[LAK on r2SCAN geometries] InGaZnO4 in the amorphous state, O atom (neighbours Ga at 2.05 Å (which has 6 O), Zn at 2.05 Å (5 O), Ga at 2.09 Å (4 O), In at 2.15 Å (5 O); 2.85 Å from the defect) at an O vacancy (charge 0; the missing O was bonded to 2 Ga and 1 Zn; nearest metals Ga at 1.6 Å, Zn at 1.6 Å, Ga at 1.7 Å, Zn at 3.1 Å and In at 3.3 Å) (remark: such values missed their lab check; a learned potential made the glass): ¹⁷O quadrupole coupling C_Q (eQV_zz/h) = 2.60 MHz, EFG tensor asymmetry = 0.35
[harmonic transition-state theory on optB88-vdW//rev-vdW-DF2] fragmentation of surface-bound [Al(CH3CH(CH2)CH3)2(acac)] into Al(CH3CH(CH2)CH3)2 and acac adsorbates on the aluminum/nickel-terminated (110) facet of NiAl, acac: acetylacetonate (remark: the same calculation in rev-vdW-DF2 missed its lab check on barriers; only an estimate, as no saddle converged): log10(kf/s⁻¹) at 200 °C = 4.0, log10(kf/s⁻¹) at 300 °C = 5.9, log10(kf/s⁻¹) at 400 °C = 7.3, log10 of the backward rate constant in site⁻¹ s⁻¹ at 300 °C and unit coverages = 4.7, log10 of the probability of reaction per surface impingement from the gas at 300 °C = -4.0
[r2SCAN+rVV10] WO2Cl2 on the hydroxylated (0001) face of alpha-phase Al2O3 bearing 15.3 bridging OH nm⁻², coverage 0.73 per nm², intact (remark: a bond of the surface opens): length of the shortest adsorbate-to-surface W-O bond = 2.11 angstrom, length of the shortest O-H···O H-bond, measured from the surface H atom to the acceptor = 1.74 angstrom, largest change in d(W–Cl) from the free to the adsorbed molecule = 0.109 angstrom, largest change in d(W–O) from the free to the adsorbed molecule = 0.030 angstrom
[HSE06+rVV10 on r2SCAN+rVV10 geometries] one Co atom on a free-standing 1H-WSe2 sheet with an O impurity on one Se site of the upper surface, where it lands from above, in a periodic sheet of 81 atoms: top filled electronic level, measured from the vacuum level on the side where the atom sits = -4.06 eV, lowest unoccupied level relative to vacuum on the atom side = -3.59 eV
[HSE06 on r2SCAN geometries] a-InZnO (In:Zn = 1:1), Zn atom (neighbours O at 1.88, 1.90, 1.94 and 2.22 Å; H at 1.85 Å; nearest metal Zn at 2.88 Å; 1.85 Å from the defect) at interstitial H (charge 0; as H on metal; nearest metals Zn at 1.8 Å, Zn at 1.8 Å, In at 3.6 Å, In at 3.6 Å and Zn at 3.6 Å) (remark: a learned potential made the glass; this form is never the stable one in HSE06): Ns↑ − Ns↓ in the atom's PAW sphere = -0.010 electrons, p component of the local spin magnetization in the PAW sphere = 0.003 electrons, d contribution to the atomic spin moment inside the PAW sphere = 0.052 electrons
[rev-vdW-DF2] MoBr4(ads) → MoBr3(ads) + Br(ads) on Mo(110) at a Br precoverage of 5.3 nm⁻², 1.12 nm² cell (remark: this method puts whole depositions too far uphill; it may split as it lands; the layer rearranges into a higher form than its reference, and a lower one may exist): energy change of the surface reaction, each species adsorbed on its own = -0.68 eV
[LAK + Boltzmann transport with a constant mean free path] HfOsSi (Ima2), r2SCAN structure, axes c < a < b (remark: the same calculation in r2SCAN missed its lab check; so anisotropic that a polycrystal's value can lie far from the mean): apparent carrier concentration from the magnitude of the mean Hall coefficient at 295 K = 1.20 ×10²² cm⁻³, μH/λ at 295 K (mean free path λ in nm) = 1.52 cm² V⁻¹ s⁻¹
[r2SCAN+rVV10//rev-vdW-DF2] reaction AlCpI2* → AlCpI* + I* on Al/Ir-terminated IrAl(110) (remark: this method puts whole depositions too far uphill): energy change of the surface reaction, each species adsorbed on its own = -0.53 eV
[r²SCAN] Cu (Fm-3m), interstitial B diffusion, at the highest saddle for diffusion in three dimensions, B next to 6 Cu (remark: rough, from a coarse k-mesh): relaxation volume ΔV_rel = 12.4 Å3
[optB88-vdW//rev-vdW-DF2] an adlayer of SiCl on Ni-terminated δ-Ni2Si(100) (axes b < a < c), 1.05 nm² cell (remark: not checked against measurements; at best metastable in rev-vdW-DF2): coverage-dependent average formation energy per adsorbate, θ = 11.5 nm⁻², relative to SiH4, HCl and H2 in the gas phase = -1.19 eV
[dielectric-dependent range-separated hybrid r2SCAN] Si on Mo's site in free-standing monolayer MoSi2N4 (remark: such values missed their lab check): ε(−2/−1) − Ev = 2.18 eV, Ec − ε(−2/−1) = 0.67 eV, vacuum-referenced (-1/-2) charge transition level = -3.84 eV
[RPBE//rev-vdW-DF2] reaction Ru(CH2CHCHCH2)(PhEt)* → Ru(CH2CHCCH2)(PhEt)* + H* on Ru(10-15), PhEt: ethylbenzene: activation energy (Ea) relative to the adsorbed reactant state = 0.76 eV, transition-state energy referenced to the vapour-phase reactant = -1.00 eV
[CCSD(T)//ωB97X-D3(BJ)] gas-phase dissociative ionization e⁻ + PhCHO → Ph + HCO⁺ + 2 e⁻, parent molecule: benzaldehyde: thermochemical reaction threshold ΔE(0 K) = 12.34 eV
[r2SCAN+rVV10] fluorinated wurtzite ZnO (10-10) surface with an F coverage of 11.9 nm⁻², ligand transfer F* + Al(C2H5)3 → C2H5* + AlF(C2H5)2, which hands C2H5 to a top Zn atom (originally bonded to 4 F and 1 O), 1.34 nm² cell (remark: this method missed its lab check on barriers; a higher saddle may lie on the way; a lower path may exist; a structure isn't fully relaxed; its electronic state is in doubt; the surface is metastable, as it has a lower form): ΔE‡ relative to the adsorbed state = 0.14 eV
[ωB97M-V//r2SCAN+rVV10] methylated amorphous SiO2 as a model for SiOCH, with 2.8 Si–CH3 nm⁻² and 1.4 OH nm⁻², C6H6 adsorbed, 1.45 nm² cell (remark: not checked against measurements; one patch of a glass that a learned potential made; the slab may have a lower form): E_ads of the molecule (negative = bound) = -0.65 eV
[transition-state theory on r2SCAN+rVV10] a-HfO2 with an OH site density of 6.7 sites/nm², reaction [C5H7O2]* + Hf(NEtMe)4 → NEtMe* + [C5H7O2]Hf(NEtMe)3* (Hf(NEtMe)4 = tetrakis(ethylmethylamido)hafnium) at a full inhibitor layer of acetylacetone (enol) (bound by Hacac + OH* → C5H7O2* + H2O; 3.3 per nm²), 1.19 nm² cell, gas at 10 Pa (remark: not checked against measurements; a higher saddle may lie on the way; a product has no bond to the surface, and might desorb; an unconfirmed saddle; crowded by its periodic images; one patch of a glass that a learned potential made; with estimated vibrations): log10 of the net rate per site in s⁻¹ at 150 °C, for this reaction in the absence of competing ones = -27.7, log10 of the net rate per site in s⁻¹ at 250 °C, for this reaction in the absence of competing ones = -23.8, log10 of the net rate per site in s⁻¹ at 350 °C, for this reaction in the absence of competing ones = -21.1
[r²SCAN] amorphous 1:2:1 indium-gallium-zinc oxide, O atom (bonded to 1 In, 1 Ga and 1 Zn; 2.84 Å from the defect) at an O vacancy (charge +2; the missing O was bonded to 2 Ga and 1 Zn; nearest metals Zn at 2.1 Å, Ga at 2.7 Å, Ga at 2.9 Å, Ga at 3.3 Å and Ga at 3.3 Å) (remark: not checked against measurements; a learned potential made the glass; includes a lasting rearrangement of the glass; without the cell's charged background, about 0.2 eV higher per unit of positive charge; with the core hole its sign may differ): O 1s BE shift (initial state only) vs. mean O BE of the defect-free film = 0.30 eV, initial-state O 1s core-level shift (CLS) from the same atom's binding energy in the pristine structure = 0.31 eV
[GGA-PBEsol] Pd at the Cu(111)/TaN(0001) coincidence interface with N-terminated WC-type TaN, one solute atom per 0.66 nm², matched at 4:3 surface cells, rotated by 30°, TaN strained by -0.6% and -0.6% (remark: the same calculation in r2SCAN missed its lab check; an idealized interface, with no sites tried inside the TaN; the fracture surfaces are metastable): Rice-Wang embrittlement energy per solute atom, signed negative for embrittlers and positive for cohesion enhancers, solute ending up on the Cu fracture surface = -0.11 eV
[TASK] an O vacancy with added NH near the interface of amorphous Al2O3 on amorphous InGaZnO4, 6.4 Å into the amorphous InGaZnO4 from interface 1 (remark: one site in one model; shallow levels aren't counted; the passivant doesn't stay bonded at the defect; includes a wider rearrangement of the stack): stable charge state at the a-InGaZnO4 VBM = 4 e, q at EF = E_CBM of amorphous InGaZnO4 = 0.00 e
[r2SCAN on r2SCAN+rVV10 geometries] Ir(111) slab with a p(2×2) array of O adatoms in threefold fcc positions (¼ monolayer), C atom (in C2H5; bonded to 2 H and C, and to O of the surface) of reacted AlEt3 (split into C4H10Al (on Ir and O) and C2H5 (on O)), coverage 0.98 per nm² (remark: other products may be lower): ground-state q_Bader(C) = 0.53 e, Bader charge of C with the core hole (hole charge included) = -0.58 e, number of electrons gained by the adsorbate on core-hole formation from Bader analysis, which overestimates the charge transfer = 0.87
[r²SCAN] c-Si, substitutional Pt dopant next to C at an interstitial site (Pt_Si–C_i), charge +1, Cs symmetry, local vibrational mode: the highest of 2: fractional contribution of the defect's carbon atom to the kinetic energy of the mode = 0.84, higher of the kinetic energy distribution (KED) fractions for the 2 silicon atoms 1.81 Å from the defect's carbon = 0.08, fraction of the mode's kinetic energy on a Si atom 1.81 Å from the defect's C atom (smaller fraction of 2 such atoms) = 0.05, mode KE fraction on one Si (1.84 Å from defect C) = 0.03, angle of the mode eigenvector to a ⟨110⟩ axis at the defect's carbon atom = 13 °
[harmonic transition-state theory on optB88-vdW//rev-vdW-DF2] the reaction SiClI2* → SiClI* + I* on Si/Ti-terminated C54-TiSi2(131) (axes a < b < c) (remark: the same calculation in rev-vdW-DF2 missed its lab check on barriers): log10(kf/s⁻¹) at 200 °C = 12.3, log10(kf/s⁻¹) at 300 °C = 12.3, log10(kf/s⁻¹) at 400 °C = 12.3, log10 of the backward rate constant in site⁻¹ s⁻¹ at 300 °C and unit coverages = 3.0
[rev-vdW-DF2//r2SCAN+rVV10] SiH2I2 on beta-Si3N4 (0001) having 6.0 OH/nm² plus 6.0 NH/nm², coverage 0.67 per nm², intact (remark: not checked against measurements; the surface is metastable, as it has a lower form): adsorption energy (negative if bound) = -0.41 eV
[PBE0-D3(BJ)//ωB97X-D3(BJ)] gas-phase dissociative electron attachment e⁻ + Mo(CO)5(CNMe) → Mo(CO)5⁻ + CNMe, CNMe: methyl isocyanide (remark: not checked against measurements): thermochemical reaction threshold ΔE(0 K) = -0.07 eV